Simulation summary

Si3N4 on the polar faces of Al0.25Ga0.75N, Si atom (bonded to 3 N at 1.73 to 1.76 Å and 1 Si at 2.62 Å; 1.6 Å from the defect's centre; 4.0 Å into the amorphous Si3N4 from the interface at the metal face (0001) of Al0.25Ga0.75N) at an N vacancy (charge +1; 3.4 Å into the amorphous Si3N4 from the interface at the metal face (0001) of Al0.25Ga0.75N) in a stack; HSE06 ΔSCF (remark: atoms' shifts narrowly missed their lab check; one small model of the interface; the frozen core made Si's shifts 12% too large in test molecules); Si 2p binding energy shift relative to the average inside the defect-free amorphous Si₃N₄: -0.02 eV
monoclinic ZrO2 (P21/c), C on O's site next to Si on Zr's site, charge -2, on the O site with 4 Zr at 2.15 to 2.27 Å, atom: Si with 3 O at 1.67 to 1.71 Å and 1 C at 1.81 Å, part of the defect; PBEsol ΔSCF on r2SCAN geometries (remark: such values missed their lab check; the frozen core may make Si's shifts 10 to 20% too large); Si 2p XPS chemical shift vs. Si on the Zr site (q = 0): -1.62 eV
SiO2 on Si(110) (model 2), Si atom (bonded to 4 O at 1.53 to 1.69 Å; 1.5 Å from the defect's centre; 3.0 Å into the amorphous SiO2 from the interface) at an O dangling bond (backed by one Si) (charge -1; 3.6 Å into the amorphous SiO2 from the interface) in a stack; HSE06 ΔSCF (remark: atoms' shifts narrowly missed their lab check; one small model of the interface; the frozen core made Si's shifts 12% too large in test molecules); Si 2p CLS vs. the same atom with the defect absent: -2.48 eV
alpha-quartz silica, S–F complex (S_O–Fᵢ), charge +1, atom: Si with 3 O at 1.58 to 1.59 Å and 1 S at 2.23 Å, 2.2 Å from the defect; HSE06 ΔSCF on r2SCAN geometries (remark: such values missed their lab check; the frozen core may make Si's shifts 10 to 20% too large); Si 2p core-level shift (CLS) referenced to the ideal bulk crystal: 1.30 eV
HfO₂/SiO₂ gate stack on Si(001), Si atom (bonded to 3 Si at 2.39 to 2.44 Å; 0.0 Å from the defect's centre; 0.2 Å into the Si from the Si/SiO2 interface at the channel's upper face) at a Si dangling bond (backed by three Si) (charge -1; 0.2 Å into the Si from the Si/SiO2 interface at the channel's upper face) in a stack; PBEsol ΔSCF on HSE06 geometries (remark: atoms' shifts narrowly missed their lab check; one small model of the interface; the frozen core made Si's shifts 12% too large in test molecules); Si 2p CLS vs. the same atom with the defect absent: -1.24 eV; Si 2p core-level shift in the initial-state approximation, with respect to the same atom in the absence of the defect: -0.99 eV; contribution of final-state screening to the silicon 2p XPS shift compared with the same atom without the defect: -0.25 eV
zinc-blende Si₀.₅Ge₀.₅, P–vacancy complex (P_Ge–V_Si), an ordered alloy, charge +1, atom: Si with 1 P at 2.29 Å and 3 Ge at 2.39 to 2.42 Å, 2.3 Å from the defect; PBEsol ΔSCF on r2SCAN geometries (remark: such values missed their lab check; one k-point can split like atoms by about 0.3 eV; the frozen core may make Si's shifts 10 to 20% too large); Si 2p core-level shift (CLS) referenced to the ideal bulk crystal: 0.38 eV
Al2O3/SiO2 on Si(001), Si atom (bonded to 4 Si at 2.35 to 2.37 Å; 7.2 Å into the Si from the Si/SiO2 interface at the channel's lower face) in a stack; HSE06 ΔSCF (remark: atoms' shifts narrowly missed their lab check; one small model of the interface; the frozen core made Si's shifts 12% too large in test molecules); ΔBE(Si 2p) vs. the mean in the Si interior: 0.00 eV
β-Si3N4 (P63/m), N on Si's site, charge -1, atom: Si with 4 N at 1.63 to 1.78 Å, 2.9 Å from the defect; HSE06 ΔSCF on r2SCAN geometries (remark: such values missed their lab check; the frozen core may make Si's shifts 10 to 20% too large); Si 2p core-level shift (CLS) referenced to the ideal bulk crystal: -1.54 eV